{"formula": "Ge8 Se3 Te5", "case": "2D sheet", "xc": "PET-OMAD-S (machine-learned potential)", "enthalpy of mixing from the two-dimensional end members GeTe and GeSe of the same structure type [meV atom⁻¹]": 4.573}